TiAlN$_{2}$ in I4$_{1}$/amd, Au atom occupying a N lattice site, chemically ordered alloy
functional: PBEsol on r2SCAN geometries
remark: not checked against measurements
solution energy of Au relative to bulk Au and N2: 9.59 eV

a-InGaO (In:Ga = 3:1), O atom (neighbours Ga at 1.82 Å (which has 4 O), In at 2.08 Å (5 O), In at 2.13 Å (5 O)), defect-free, quenched sample 3, 1 eV broadening, energy scale calibrated to ZnO's measured peak
functional: r2SCAN with a full core hole
remark: such values missed their lab check; a learned potential made the glass
oxygen K-edge photoabsorption onset (defined by σ reaching 0.25 Mb): 531.59 eV
E_centroid (O K-edge XAS, 528–548 eV): 538.62 eV
1st peak energy in O K-XANES (of 2 peaks): 534.4 eV
energy position of oxygen K-edge XANES peak 2 of 2: 539.0 eV